{"formula": "calcium yttrium sulfide (CaYS2)", "sg": "P63/mmc, No. 194", "case": "strontium on the calcium site, 1 out of 8", "xc": "r2SCAN", "density of states within about 0.4 eV of the Fermi level [states/eV per atom]": 0.341}
{"formula": "BaSr3Pd intermetallic", "sg": "I4mm, No. 107", "case": "(100) facet, slab thickness = 9.1 Å", "xc": "r2SCAN", "mean distance to the nearest neighbour [Å]": 3.007, "distance between the film's outermost nuclei [Å]": 6.522, "shortest distance between two atoms [Å]": 2.973}
{"formula": "MgTiZn2 intermetallic", "sg": "Fm-3m, No. 225", "case": "(110) facet, slab thickness = 8.9 Å", "xc": "LDA", "remark": "doubtful", "density of states within about 0.2 eV of the Fermi level [states/eV per atom]": 0.828}
{"formula": "CuTiO3 (copper titanate)", "sg": "P-1, No. 2", "xc": "PBEsol+DMFT", "largest lasting moment of a d shell in the paramagnet [μB]": 0.854, "largest instantaneous moment of a d shell [μB]": 0.946}
{"formula": "MgZrRhZn intermetallic", "sg": "F-43m, No. 216", "case": "cadmium on the magnesium site, 1 out of 8", "xc": "PBEsol", "substitution energy [eV]": 0.38}
{"formula": "Zr2MoFe3 intermetallic", "sg": "R-3m, No. 166", "case": "titanium on the zirconium site, 1 out of 12", "xc": "PBEsol", "remark": "doubtful: it relaxed to a cell whose proportions differ from the given one's by over 8%", "substitution energy [eV]": 0.11}
{"formula": "cadmium mercury zinc sulfide (Cd2HgZn3S6)", "sg": "P3m1, No. 156", "case": "chlorine on the sulfur site (next to 1 Hg and 3 Zn), 1 out of 18", "xc": "r²SCAN+D3(BJ)-ATM", "remark": "doubtful: the moment doesn't fit the electron count, so bands are partly filled on this k-mesh", "net spin moment of the cell [μB]": 0.522, "largest spin moment on one atom [μB]": 0.038}
{"formula": "ScIrGa2 intermetallic", "sg": "Cmcm, No. 63", "case": "(110) facet, slab thickness = 7.7 Å", "xc": "PBEsol", "surface energy [J/m2]": 1.89}
{"formula": "CaAg2GeSi", "sg": "I4mm", "xc": "PBEsol", "remark": "without LO-TO splitting", "highest zone-center phonon [cm-1]": 374}
{"formula": "BaBr2 (barium bromide)", "sg": "P31m, No. 157", "case": "strontium on the barium site (site 1 of 2), 1 out of 9", "xc": "HSE06", "computed widest gap near the Fermi level [eV]": 4.917, "computed gap between filled and empty levels [eV]": 4.917}
{"formula": "Fe2Ni7 intermetallic", "sg": "P-31m, No. 162", "xc": "HSE06", "remark": "doubtful: the cells may be in different spin or electronic states, so their differences needn't come from the stated change", "density of states within about 0.2 eV of the Fermi level [states/eV per atom]": 0.211, "spin polarisation near the Fermi level [%]": 4.39}
{"formula": "Ti2As", "case": "(001) film, about 14 Å thick, with Zr for the outermost Ti", "xc": "LDA", "work function [eV]": 3.59}
{"formula": "zirconium vanadium manganese germanide (Zr2VMnGe2)", "sg": "P-4m2, No. 115", "case": "(001) facet, slab thickness = 21.2 Å", "xc": "PBEsol", "remark": "doubtful", "surface energy [J/m2]": 2.00}
{"formula": "MgZn2S2Se", "sg": "P3m1, No. 156", "case": "neutral zinc vacancy (site 2 of 4), 48-atom supercell", "xc": "r2SCAN", "computed widest gap near the Fermi level [eV]": 2.404, "computed gap between filled and empty levels [eV]": 0.000}
{"formula": "MgCrPd6 intermetallic", "sg": "P4/mmm, No. 123", "case": "neutral magnesium vacancy, 32-atom supercell", "xc": "r2SCAN", "density of states within about 0.4 eV of the Fermi level [states/eV per atom]": 0.994, "net spin moment of the cell [μB]": 0.011, "largest spin moment on one atom [μB]": 3.497}
{"formula": "Ag4Al3", "sg": "I4/mmm", "xc": "PBEsol", "volume [Å³/atom]": 16.2}
{"formula": "YAlCO", "sg": "P63mc, No. 186", "xc": "BEEF-vdW", "electron effective mass [m_e]": 0.50}
{"formula": "Ca2CdBi2 intermetallic", "sg": "Cmc21, No. 36", "case": "(100) facet, slab thickness = 4.7 Å", "xc": "LDA", "remark": "doubtful: it includes the strain energy of another functional's geometry", "surface energy [J/m2]": 0.77}
{"formula": "ordered Hg0.25Zn0.75Te", "sg": "Pm, No. 6", "case": "neutral zinc vacancy (site 2 of 3), 32-atom simulation cell, with respect to the elemental phases", "xc": "HSE06", "remark": "doubtful: it includes the strain energy of another functional's geometry", "formation energy [eV]": 3.09}
{"formula": "PuOF (plutonium oxyfluoride)", "sg": "P4/nmm, No. 129", "case": "(100) facet, slab thickness = 5.9 Å", "xc": "PBEsol", "surface energy [J/m2]": 0.95}
{"formula": "Mg4La2NiAu", "sg": "Amm2", "xc": "PBEsol", "formation energy [eV/atom]": -0.36}
{"formula": "TiTe (titanium monotelluride)", "sg": "Pnma, No. 62", "case": "(001) facet, slab thickness = 10.0 Å", "xc": "r2SCAN", "density of states within about 0.2 eV of the Fermi level [states/eV per atom]": 0.652}
{"formula": "HfAuIn intermetallic", "sg": "Cmcm, No. 63", "case": "(001) facet, slab thickness = 8.4 Å", "xc": "optB86b-vdW", "work function [eV]": 4.07}
{"formula": "TiV4Mo3 intermetallic", "sg": "P4/mmm, No. 123", "case": "neutral titanium vacancy, 32-atom simulation cell, with respect to the elemental phases", "xc": "r²SCAN+SOC", "remark": "doubtful: it includes the strain energy of another functional's geometry", "formation energy [eV]": 2.93}
{"formula": "lead cadmium telluride (Pb4CdTe5)", "case": "(100)-oriented film, approx. thickness: 8 Å, orientation: {322} (parent cubic basis), substitution: Se for outermost Te", "xc": "WC", "ionization potential [eV]": 4.52}
{"formula": "Sn6SiO8", "sg": "I-4m2, No. 119", "case": "titanium on the tin site, 1 out of 12", "xc": "r2SCAN", "lattice constant c [Å]": 10.64, "mean distance from the doped site to its 2 nearest neighbours [Å]": 1.865, "change in volume per atom [%]": -1.995}
{"formula": "Zn2InAl2 intermetallic", "sg": "I4/mmm, No. 139", "case": "(100) facet, slab thickness = 5.9 Å", "xc": "r2SCAN", "computed band gap [eV]": 0.00}
{"formula": "HfTiS2Se2", "sg": "P2/m, No. 10", "xc": "r²SCAN+D3(BJ)", "lattice constant a [Å]": 5.973, "lattice constant b [Å]": 3.580, "lattice constant c [Å]": 6.195}
{"formula": "AuGeAs2", "sg": "I-42d, No. 122", "case": "neutral arsenic vacancy, 32-atom supercell", "xc": "HISS", "density of states within about 0.4 eV of the Fermi level [states/eV per atom]": 0.345}
{"formula": "strontium iridium ruthenium oxide (Sr4IrRuO8)", "sg": "Cmmm, No. 65", "xc": "HISS", "magnetic moment [μB/atom]": 0.21}
{"formula": "yttrium iron oxide (YFe2O4)", "sg": "C2/m, No. 12", "case": "neutral interstitial iron, 28-atom simulation cell, with respect to the elemental phases", "xc": "mBEEF", "remark": "doubtful: it includes the strain energy of another functional's geometry", "formation energy [eV]": 2.43}
{"formula": "(010) Pt2GeSi2 surface", "sg": "P21/m, No. 11", "case": "slab thickness = 5.4 Å", "xc": "HSE06", "remark": "doubtful: it includes the strain energy of another functional's geometry", "surface energy [J/m2]": 1.35}